Formula, Space group, Case, Functional, Remark, Principal ¹⁷O hyperfine value (smallest in size) [MHz], Principal ¹⁷O hyperfine value (middle in size) [MHz], Principal ¹⁷O hyperfine value (largest in size) [MHz], Core-polarization part of the isotropic ¹⁷O hyperfine coupling [MHz]
baddeleyite-type hafnium(IV) oxide, -, "Ti–Ca complex (Ti_Hf–Ca_Hf), charge -1, spin 1/2, about C1 symmetry, nucleus: O with 3 Hf at 2.15 to 2.18 Å and 1 O at 2.16 Å, with the most spin", HSE06, this charge is never the stable one, 20.9, 22.0, -255, 79.1
monoclinic ZrO2, P21/c, "C on O's site next to Sr on Zr's site, charge +1, spin 1/2, on the O site with 3 Zr at a mean 2.09 Å, about C1 symmetry, nucleus: O with 1 C at 1.35 Å, 2 Zr at 2.12 to 2.66 Å and 1 Sr at 2.34 Å, 1.35 Å from the atom with the most spin", HSE06, this charge is never the stable one, 4.48, 5.14, -49.9, 13.8
theta-aluminum(III) oxide, -, "N–Ga complex (N_O–Ga_Al), charge 0, spin 1/2, on the Al site with 4 O at a mean 1.77 Å and the O site with 3 Al at a mean 1.79 Å, about C1 symmetry, nucleus: O with 3 Al at 1.76 to 1.88 Å, 2.9 Å from the atom with the most spin", HSE06, -, -0.34, -0.35, -11.7, 2.87